a single W adatom on Hf(0001) by GGA-PBEsol (remark: functionals disagree on its spin) -> distance to the nearest Hf atom (at the easiest hop's saddle) 2.53 Å, height above the clean surface's outermost atom (at the easiest hop's saddle) 1.78 Å, magnitude of its Hirshfeld spin moment (at the easiest hop's saddle) 0.91 μB